First-principles data

When the (0001) surface of Lu (lutetium) in P63/mmc (t_film = 13.4 Å) is calculated with CHGNet 0.3.0 (machine-learned potential), the surface energy per unit area is 0.69 J m-2.
We ran DFT (PBE) on the (110) surface of rock salt barium sulfide (t_film = 4.4 Å) (remark: doubtful: it includes the strain energy of another functional's geometry) and found that its surface energy per unit area is 0.54 J m-2.
We ran DFT (PBEsol) on the (11-20) surface of hexagonal titanium diboride (t_film = 6.0 Å) and found that its surface energy per unit area is 4.39 J m-2.
We ran PET-OMAD-S (machine-learned potential) on the (11-20) surface of MoOs in P-6m2 (9.6 Å film) and found that its surface energy per unit area is 3.12 J m-2.
We ran TPSS on the (11-20) surface of In3GaAlAs5 in R3m (t_film = 4.2 Å) (remark: doubtful: it includes the strain energy of another functional's geometry) and found that its surface energy per unit area is 0.38 J m-2.
When the (010) surface of LuTaO4 in Pc (10.2 Å film) is calculated with SevenNet-0 (machine-learned potential), the surface energy per unit area is 0.67 J m-2.
When the (110) surface of YNbPd in I4mm (t_film = 11.4 Å) is calculated with DFT (PBE) (remark: doubtful: it includes the strain energy of another functional's geometry), the surface energy per unit area is 1.27 J m-2.
We ran DFT (PBEsol) on the (0001) surface of hcp zirconium (t_film = 15.4 Å) and found that its surface energy per unit area is 1.77 J m-2. Experiment gives Zr (α (hcp), P63/mmc) a mean surface energy of 1.9 J/m².
We ran PBEsol+D3(BJ) on the (11-20) surface of α-sodium aluminate (t_film = 8.6 Å) (remark: doubtful: it includes the strain energy of another functional's geometry) and found that its surface energy per unit area is 2.23 J m-2.
When the (110) surface of BN (boron nitride) in F-43m (t_film = 5.1 Å) is calculated with DFT-LDA, the surface energy per unit area is 3.38 J m-2.
We ran DFT (PBE) on the (11-20) surface of ZnSnN2 (zinc tin nitride) in R3m (t_film = 5.1 Å) and found that its surface energy per unit area is 1.23 J m-2.
We ran DFT (PBE) on the (11-20) surface of In2AlAsSb2 in P3m1 (t_film = 4.4 Å) (remark: doubtful: it includes the strain energy of another functional's geometry) and found that its surface energy per unit area is 0.31 J m-2.